Calculated properties

| crystal | system | functional | maximum bond angle θ(F-Nb-N) [degrees] |
|---|---|---|---|
| gaseous NbF5(NHMe2) | name: (dimethylamine)pentafluoroniobium | ωB97X-D3(BJ) | 176 |